Relaxed structures from a DFT study of these cases:
- MoO2Cl2 adsorbed on a full inhibitor layer of (dimethylamino)dimethyl(octyl)silane (bound by SiMe2(nOct)(NMe2) + H* → SiC10H23* + C2H7N; 2.8 per nm²) on amorphous SiO2 with 4.1 OH per nm²
- the reaction O-[C10H23Si]* + MoO2Cl2 → O-MoOCl2(O[C10H23Si])* at a full inhibitor layer of (dimethylamino)dimethyl(octyl)silane (bound by SiMe2(nOct)(NMe2) + H* → SiC10H23* + C2H7N; 2.8 per nm²) on amorphous SiO2 with 4.1 OH per nm²
- the reaction O-H* + MoO2Cl2 → O-MoO2Cl* + HCl at a full inhibitor layer of (dimethylamino)dimethyl(octyl)silane (bound by SiMe2(nOct)(NMe2) + H* → SiC10H23* + C2H7N; 2.8 per nm²) on amorphous SiO2 with 4.1 OH per nm²
- MoO2Cl2 adsorbed on a full inhibitor layer of (dimethylamino)dimethyl(octyl)silane (bound by SiMe2(nOct)(NMe2) + H* → SiC10H23* + C2H7N; 2.8 per nm²), less one molecule per cell, on amorphous SiO2 with 4.1 OH per nm²
- the reaction O-H* + MoO2Cl2 → O-MoO2Cl* + HCl at a full inhibitor layer of (dimethylamino)dimethyl(octyl)silane (bound by SiMe2(nOct)(NMe2) + H* → SiC10H23* + C2H7N; 2.8 per nm²), less one molecule per cell, on amorphous SiO2 with 4.1 OH per nm²
- the reaction O-[C10H23Si]* + MoO2Cl2 → O-MoOCl2(O[C10H23Si])* at a full inhibitor layer of (dimethylamino)dimethyl(octyl)silane (bound by SiMe2(nOct)(NMe2) + H* → SiC10H23* + C2H7N; 2.8 per nm²), less one molecule per cell, on amorphous SiO2 with 4.1 OH per nm²

They can include metastable forms and reference structures, such as a clean host or a free molecule. Learned potentials proposed many of the starting structures, and made any amorphous part.

A slab (C30H78O60Si32), relaxed in r2SCAN+rVV10 with the first 34 atoms held:
200
Lattice="12.0481 0 0 -0.1842 12.0409 0 0 0 32.5" pbc="T T F"
H 6.495 8.504 6
H 1.397 2.37 6.221
H 5.891 4.253 6.189
H 11.44 11.547 6.236
O 0.269 11.591 6.618
O 0.771 2.226 6.933
O 8.161 3.645 7.092
H 10.633 4.226 7.212
Si 6.606 3.958 7.436
Si 6.571 8.685 7.449
Si 0.771 0.764 7.654
O 7.192 10.182 7.744
H 2.94 4.14 7.884
Si 9.444 3.98 8.027
O 5.941 2.668 8.148
O 7.549 7.546 8.092
O 5.076 8.57 8.086
O 2.237 0.405 8.21
O 6.488 5.182 8.481
O 9.145 0.083 8.704
O 11.695 0.874 8.784
O 9.067 5.368 8.81
O 3.884 10.753 8.875
O 9.703 2.679 8.951
Si 7.654 6.183 8.968
Si 7.948 10.878 9.001
Si 3.326 0.06 9.347
Si 10.2 1.178 9.301
Si 4.285 9.267 9.312
O 8.806 9.659 9.647
O 2.968 8.441 9.835
O 6.863 11.426 10.101
O 5.329 9.28 10.562
O 2.308 11.819 10.685
Si 3.019 4.299 9.334
O 3.012 5.893 9.479
O 4.476 1.163 9.664
Si 5.37 2.515 9.668
O 4.389 3.746 9.992
O 1.808 3.599 10.157
O 7.309 6.465 10.519
Si 2.843 7.027 10.586
O 6.563 2.635 10.782
O 10.346 1.081 10.901
Si 9.189 9.473 11.217
O 1.401 6.797 11.299
O 10.67 10.02 11.461
O 11.751 3.245 11.569
O 4.126 7.043 11.594
Si 1.32 3.317 11.678
O 9.002 7.965 11.745
Si 7.097 11.491 11.704
Si 10.499 2.305 11.948
O 9.081 3.152 11.875
Si 4.963 8.41 11.921
O 7.982 0.855 12.007
Si 7.611 2.417 12.002
Si 7.652 7.087 11.966
Si 2.01 0.304 12.133
O 8.153 10.345 12.11
O 2.002 1.937 12.221
O 0.305 11.868 12.306
O 6.4 7.979 12.522
O 1.701 4.584 12.647
Si 11.447 10.618 12.744
O 5.856 11.368 12.731
Si 1.156 6.123 12.763
O 3.982 9.276 12.863
O 7.921 5.948 13.057
O 0.36 9.399 13.195
O 2.728 11.624 13.271
O 10.788 1.775 13.434
O 11.697 6.12 13.37
O 7.07 2.742 13.49
H 9.333 3.899 13.653
O 1.927 7.179 13.747
H 4.982 5.733 13.821
O 10.39 11.198 13.844
Si 3.363 10.294 13.963
H 7.884 10.203 14.25
Si 1.146 8.515 14.302
Si 5.951 11.317 14.389
Si 10.299 0.65 14.494
O 9.277 4.27 14.543
Si 8.531 5.718 14.546
H 4.973 4.159 14.621
O 8.734 0.96 14.734
C 4.78 5.225 14.767
Si 7.386 1.863 14.856
Si 11.244 6.571 14.903
O 9.654 6.856 14.863
O 2.281 9.502 14.886
O 7.153 10.347 14.861
O 4.556 10.731 14.94
O 6.207 0.767 14.988
H 3.717 5.346 14.979
H 1.933 3.787 15.142
O -0.008 7.956 15.284
H 5.693 8.299 15.581
O 7.427 5.714 15.697
O 11.112 0.764 15.863
H 0.876 2.658 15.992
O 11.614 5.477 15.998
C 1.573 3.489 16.13
H 7.767 3.624 16.146
Si 5.826 5.898 16.15
O 7.322 2.77 16.176
H 2.394 6.521 16.231
H 1.426 11.873 16.311
C 5.536 7.707 16.489
H 2.435 3.123 16.692
H 11.248 9.802 16.685
H 9.52 10.16 16.744
H 4.478 7.838 16.758
Si 0.769 4.921 16.999
H 3.739 11.802 17.096
C 2.032 6.28 17.238
C 10.478 10.332 17.247
H 3.213 1.343 17.283
H 7.473 8.242 17.278
H 6.115 10.326 17.255
Si 11.024 0.111 17.401
C 1.608 11.785 17.389
H 5.458 3.863 17.515
C 6.43 8.236 17.618
H 2.174 8.414 17.556
H 1.597 10.711 17.603
C 3.179 0.32 17.672
C 5.648 4.916 17.727
H 2.9 5.843 17.744
H 0.557 7.798 17.759
H 8.668 0.661 17.91
C 1.608 7.567 17.963
C 6.064 9.636 18.102
C 0.649 0.425 18.159
H 0.809 1.51 18.187
H 10.416 9.87 18.237
C 9.639 0.949 18.32
H 9.701 2.038 18.27
H 6.568 4.968 18.317
H 11.244 3.646 18.402
H 4.841 5.301 18.355
H 5.019 9.642 18.442
H 6.39 7.545 18.468
C -0.064 4.428 18.586
H 5.668 0.747 18.657
H 8.016 10.026 18.893
H 4.721 2.179 18.976
H 11.464 5.279 19.033
C 3.606 0.353 19.133
H 0.639 0.098 19.206
C 6.976 10.136 19.22
C 4.891 1.151 19.318
H 0.651 4.048 19.319
H 9.65 0.66 19.375
H 6.82 11.209 19.374
C 1.82 7.539 19.47
H 3.566 11.372 19.507
H 2.873 7.315 19.688
H 2.073 9.66 19.688
H 2.818 0.798 19.752
H 0.413 9.125 19.814
H 1.234 6.729 19.92
C 1.44 8.869 20.108
H 7.476 1.486 20.292
H 9.238 8.028 20.266
H 6.954 8.353 20.446
H 6.565 2.967 20.461
C 6.772 9.427 20.554
H 9.445 10.489 20.582
C 5.4 1.188 20.751
H 5.719 9.525 20.846
C 6.7 1.97 20.895
H 5.547 0.163 21.118
C 9.629 8.435 21.202
H 10.718 8.382 21.154
H 4.634 1.634 21.397
C 9.155 9.865 21.434
C 1.546 8.897 21.625
C 7.649 9.981 21.675
H 1.747 11.026 21.763
H 7.398 11.037 21.831
H 2.579 8.677 21.927
H 0.094 10.456 21.89
H 9.3 7.777 22.011
H 0.928 8.094 22.042
C 1.123 10.241 22.206
C 7.168 2.096 22.338
H 9.675 10.284 22.301
H 8.11 2.642 22.41
H 7.404 9.464 22.61
H 7.317 1.114 22.792
H 6.428 2.625 22.944
C 1.205 10.327 23.728
H 2.235 10.133 24.046
H 0.978 11.352 24.036
H 11.278 9.512 24.111
H 0.524 8.326 24.263
C 0.261 9.369 24.447
H 0.284 9.526 25.526

A slab (C30Cl2H78MoO62Si32), relaxed in r2SCAN+rVV10 with the first 34 atoms held:
205
Lattice="12.0481 0 0 -0.1842 12.0409 0 0 0 32.5" pbc="T T F"
H 6.495 8.504 6
H 1.397 2.37 6.221
H 5.891 4.253 6.189
H 11.44 11.547 6.236
O 0.269 11.591 6.618
O 0.771 2.226 6.933
O 8.161 3.645 7.092
H 10.633 4.226 7.212
Si 6.606 3.958 7.436
Si 6.571 8.685 7.449
Si 0.771 0.764 7.654
O 7.192 10.182 7.744
H 2.94 4.14 7.884
Si 9.444 3.98 8.027
O 5.941 2.668 8.148
O 7.549 7.546 8.092
O 5.076 8.57 8.086
O 2.237 0.405 8.21
O 6.488 5.182 8.481
O 9.145 0.083 8.704
O 11.695 0.874 8.784
O 9.067 5.368 8.81
O 3.884 10.753 8.875
O 9.703 2.679 8.951
Si 7.654 6.183 8.968
Si 7.948 10.878 9.001
Si 3.326 0.06 9.347
Si 10.2 1.178 9.301
Si 4.285 9.267 9.312
O 8.806 9.659 9.647
O 2.968 8.441 9.835
O 6.863 11.426 10.101
O 5.329 9.28 10.562
O 2.308 11.819 10.685
Si 3.019 4.297 9.336
O 2.999 5.892 9.483
O 4.474 1.165 9.665
Si 5.372 2.516 9.668
O 4.392 3.749 9.991
O 1.815 3.59 10.164
O 7.282 6.479 10.506
Si 2.843 7.027 10.592
O 6.57 2.636 10.776
O 10.354 1.085 10.903
Si 9.187 9.471 11.219
O 1.414 6.788 11.331
O 10.668 10.006 11.494
O 11.76 3.25 11.583
O 4.133 7.041 11.59
Si 1.331 3.307 11.687
O 8.992 7.959 11.732
Si 7.098 11.494 11.704
O 9.089 3.152 11.874
Si 7.636 7.091 11.95
Si 4.963 8.412 11.921
O 7.979 0.859 12.013
Si 10.506 2.308 11.954
Si 7.615 2.424 12
Si 2.01 0.289 12.138
O 8.155 10.348 12.11
O 1.997 1.921 12.229
O 0.312 11.837 12.324
O 6.4 7.991 12.525
O 1.738 4.564 12.663
O 5.852 11.361 12.72
Si 1.2 6.102 12.798
Si 11.435 10.609 12.783
O 3.975 9.271 12.86
O 7.889 5.921 13.009
O 0.319 9.377 13.269
O 2.731 11.615 13.276
O 10.797 1.783 13.443
O 11.753 6.058 13.439
O 7.067 2.763 13.481
H 9.348 3.945 13.657
O 1.955 7.177 13.771
H 5.042 5.836 13.873
O 10.384 11.22 13.872
Si 3.371 10.289 13.967
Si 1.161 8.499 14.341
H 7.898 10.232 14.262
Si 5.95 11.333 14.378
Si 10.296 0.677 14.52
O 9.261 4.322 14.543
Si 8.514 5.77 14.5
H 5.059 4.238 14.613
O 8.73 1.003 14.747
O 9.643 6.939 14.706
C 4.834 5.291 14.797
O 6.183 0.794 14.946
Si 7.369 1.887 14.851
Si 11.204 6.599 14.897
O 2.298 9.494 14.899
O 7.163 10.386 14.865
O 4.567 10.729 14.934
H 3.766 5.383 14.991
O 0.038 7.903 15.347
H 2.132 3.551 15.355
O 7.454 5.88 15.67
H 5.635 8.363 15.653
O 11.088 0.801 15.903
O 11.411 5.493 16.064
O 7.257 2.784 16.171
H 3.51 2.875 16.23
Si 5.878 5.965 16.184
H 1.927 2.088 16.315
C 2.433 3.054 16.281
H 2.1 6.019 16.28
H 7.998 3.353 16.414
H 1.219 11.257 16.413
H 10.897 9.794 16.474
C 5.539 7.759 16.563
H 9.213 10.277 16.726
H 4.499 7.88 16.897
H 3.236 0.554 17.096
C 10.226 10.345 17.135
H 7.515 8.302 17.219
H 3.523 10.926 17.211
C 2.317 5.897 17.348
H 6.23 10.385 17.343
Si 10.941 0.064 17.405
H 3.405 5.99 17.428
O 9.537 3.918 17.46
C 1.416 11.275 17.491
H 5.462 3.956 17.615
C 6.502 8.281 17.635
Si 1.963 4.104 17.742
H 2.013 7.992 17.666
C 2.88 11.68 17.673
Mo 10.824 4.931 17.782
C 5.811 4.977 17.773
H 1.255 10.247 17.831
H 8.743 1.109 17.909
O 0.28 3.902 17.86
Cl 9.854 7.025 17.949
H 0.586 7.063 17.962
H 0.903 1.197 18.136
C 1.674 7.05 18.117
H 10.225 9.823 18.096
C 0.582 0.149 18.182
H 6.821 4.905 18.187
C 6.166 9.668 18.168
C 9.678 0.936 18.45
H 5.576 0.274 18.513
H 5.189 5.454 18.533
H 6.539 7.577 18.476
H 5.124 9.685 18.512
H 4.577 1.698 18.58
H 10.03 1.895 18.83
H 8.121 9.887 19.018
C 4.795 0.761 19.108
C 3.354 11.939 19.1
H 0.317 11.953 19.25
H 9.447 0.305 19.313
C 7.087 10.101 19.307
C 2.602 3.543 19.392
H 7.03 11.188 19.441
H 2.407 2.481 19.547
H 3.679 3.706 19.475
C 1.956 7.106 19.612
H 3.548 10.994 19.623
H 2.755 0.4 19.679
H 7.287 1.627 19.79
H 3.034 7.003 19.794
H 2.012 9.245 19.769
H 0.405 8.561 19.916
H 6.201 2.98 19.979
Cl 10.823 4.979 20.107
H 1.471 6.265 20.12
H 2.111 4.096 20.194
C 1.453 8.413 20.212
C 6.518 2.042 20.45
C 5.331 1.086 20.494
H 6.881 8.352 20.565
C 6.775 9.439 20.645
H 9.102 7.767 20.661
H 9.516 10.24 20.745
H 5.721 9.623 20.889
H 5.623 0.159 21.004
H 4.53 1.526 21.103
H 10.6 8.105 21.513
C 9.517 8.242 21.552
C 9.144 9.717 21.634
H 7.96 3.023 21.746
C 1.558 8.49 21.728
C 7.118 2.332 21.818
C 7.641 9.96 21.791
H 1.731 10.623 21.806
H 0.082 10.039 21.935
H 7.467 11.037 21.898
H 2.594 8.3 22.036
H 0.954 7.688 22.167
H 7.479 1.415 22.29
C 1.111 9.844 22.266
H 9.145 7.695 22.423
H 6.377 2.775 22.488
H 9.657 10.177 22.484
H 7.311 9.5 22.729
C 1.181 9.975 23.785
H 2.207 9.781 24.116
H 0.962 11.011 24.061
H 11.24 9.21 24.19
H 0.458 7.997 24.354
C 0.22 9.049 24.523
H 0.253 9.222 25.6

A slab (C30Cl2H78MoO62Si32), relaxed in r2SCAN+rVV10 with the first 34 atoms held:
205
Lattice="12.0481 0 0 -0.1842 12.0409 0 0 0 32.5" pbc="T T F"
H 6.495 8.504 6
H 1.397 2.37 6.221
H 5.891 4.253 6.189
H 11.44 11.547 6.236
O 0.269 11.591 6.618
O 0.771 2.226 6.933
O 8.161 3.645 7.092
H 10.633 4.226 7.212
Si 6.606 3.958 7.436
Si 6.571 8.685 7.449
Si 0.771 0.764 7.654
O 7.192 10.182 7.744
H 2.94 4.14 7.884
Si 9.444 3.98 8.027
O 5.941 2.668 8.148
O 7.549 7.546 8.092
O 5.076 8.57 8.086
O 2.237 0.405 8.21
O 6.488 5.182 8.481
O 9.145 0.083 8.704
O 11.695 0.874 8.784
O 9.067 5.368 8.81
O 3.884 10.753 8.875
O 9.703 2.679 8.951
Si 7.654 6.183 8.968
Si 7.948 10.878 9.001
Si 3.326 0.06 9.347
Si 10.2 1.178 9.301
Si 4.285 9.267 9.312
O 8.806 9.659 9.647
O 2.968 8.441 9.835
O 6.863 11.426 10.101
O 5.329 9.28 10.562
O 2.308 11.819 10.685
Si 3.018 4.297 9.336
O 2.999 5.892 9.483
O 4.474 1.165 9.664
Si 5.372 2.516 9.667
O 4.392 3.749 9.99
O 1.814 3.59 10.164
O 7.283 6.479 10.505
Si 2.844 7.027 10.592
O 6.569 2.637 10.775
O 10.355 1.085 10.902
Si 9.187 9.472 11.219
O 1.414 6.787 11.329
O 10.668 10.006 11.493
O 11.76 3.25 11.583
O 4.133 7.041 11.59
Si 1.331 3.307 11.687
O 8.992 7.959 11.731
Si 7.098 11.494 11.704
O 9.088 3.153 11.873
Si 7.637 7.09 11.95
Si 4.963 8.412 11.921
O 7.98 0.859 12.01
Si 10.506 2.308 11.954
Si 7.615 2.424 11.999
Si 2.009 0.288 12.138
O 8.155 10.349 12.109
O 1.996 1.92 12.228
O 0.312 11.835 12.324
O 6.4 7.99 12.525
O 1.738 4.564 12.662
O 5.852 11.362 12.721
Si 1.199 6.102 12.796
Si 11.435 10.607 12.782
O 3.976 9.271 12.86
O 7.89 5.92 13.008
O 0.317 9.375 13.27
O 2.731 11.615 13.275
O 10.796 1.782 13.443
O 11.752 6.061 13.435
O 7.066 2.762 13.48
H 9.345 3.944 13.652
O 1.955 7.176 13.77
H 5.045 5.82 13.868
O 10.383 11.219 13.871
Si 3.37 10.288 13.967
Si 1.16 8.496 14.341
H 7.903 10.242 14.276
Si 5.948 11.334 14.379
Si 10.293 0.675 14.518
O 9.261 4.319 14.539
Si 8.514 5.767 14.5
H 5.064 4.222 14.607
O 8.725 0.996 14.739
O 9.643 6.936 14.706
Si 7.369 1.886 14.849
C 4.836 5.274 14.792
O 6.18 0.796 14.946
Si 11.204 6.595 14.896
O 2.298 9.492 14.897
O 7.157 10.384 14.869
O 4.565 10.729 14.935
H 3.768 5.364 14.985
H 2.162 3.496 15.339
O 0.038 7.898 15.348
O 7.452 5.877 15.668
H 5.622 8.351 15.66
O 11.079 0.8 15.905
O 11.413 5.482 16.055
H 3.53 2.823 16.234
O 7.265 2.781 16.17
Si 5.876 5.95 16.182
H 1.946 2.036 16.304
C 2.452 3.002 16.27
H 2.089 5.971 16.266
H 8.014 3.335 16.425
H 10.839 9.797 16.429
H 1.186 11.222 16.404
C 5.532 7.742 16.567
H 9.165 10.292 16.716
H 4.494 7.859 16.908
H 3.228 0.476 17.085
C 10.185 10.343 17.111
H 7.511 8.283 17.217
H 3.484 10.84 17.218
C 2.318 5.849 17.33
Si 10.919 0.052 17.4
H 3.405 5.952 17.401
H 6.229 10.364 17.361
O 9.54 3.906 17.465
C 1.382 11.229 17.483
H 5.459 3.939 17.614
H 1.957 7.94 17.631
C 6.5 8.259 17.637
Si 1.966 4.056 17.725
C 2.853 11.61 17.669
O 0.282 3.861 17.826
Mo 10.837 4.911 17.773
C 5.81 4.96 17.77
H 1.204 10.201 17.815
H 8.73 1.112 17.918
H 0.576 6.972 18
Cl 9.859 7.003 17.954
H 0.894 1.157 18.135
C 1.67 6.994 18.108
H 10.193 9.803 18.062
C 0.56 0.114 18.178
H 6.821 4.887 18.182
C 6.165 9.641 18.181
H 5.551 0.202 18.535
C 9.664 0.926 18.453
H 5.19 5.439 18.53
H 6.542 7.549 18.473
H 5.122 9.656 18.524
H 4.553 1.628 18.579
H 10.026 1.879 18.843
H 8.12 9.857 19.034
C 4.763 0.694 19.115
C 3.321 11.874 19.098
H 0.294 11.915 19.245
H 9.431 0.288 19.311
C 7.084 10.066 19.324
C 2.593 3.493 19.379
H 2.453 2.419 19.507
H 3.657 3.712 19.493
H 7.023 11.15 19.469
C 2.009 7.082 19.589
H 3.509 10.931 19.626
H 2.719 0.339 19.67
H 3.098 7.052 19.724
H 1.933 9.222 19.728
H 7.269 1.524 19.878
H 0.381 8.437 19.941
H 6.188 2.893 19.966
Cl 10.891 4.97 20.096
H 1.603 6.216 20.123
H 2.053 4 20.18
C 1.447 8.36 20.199
C 5.276 1.026 20.508
C 6.473 1.969 20.484
H 6.884 8.304 20.567
H 9.103 7.705 20.692
C 6.773 9.39 20.656
H 9.515 10.177 20.771
H 5.717 9.566 20.899
H 5.547 0.101 21.032
H 4.466 1.48 21.095
H 10.589 8.042 21.565
C 9.506 8.182 21.587
C 1.602 8.458 21.708
C 9.136 9.658 21.66
H 7.864 2.977 21.818
C 7.634 9.907 21.808
H 1.693 10.597 21.78
C 7.007 2.302 21.87
H 0.07 9.95 21.929
H 7.461 10.984 21.915
H 2.656 8.324 21.981
H 1.054 7.633 22.176
C 1.108 9.796 22.248
H 7.327 1.398 22.394
H 6.24 2.782 22.483
H 9.12 7.639 22.454
H 9.646 10.121 22.512
H 7.296 9.446 22.743
C 1.188 9.933 23.767
H 0.942 10.963 24.042
H 2.223 9.77 24.09
H 11.273 9.114 24.188
H 0.527 7.938 24.348
C 0.26 8.983 24.515
H 0.295 9.161 25.591
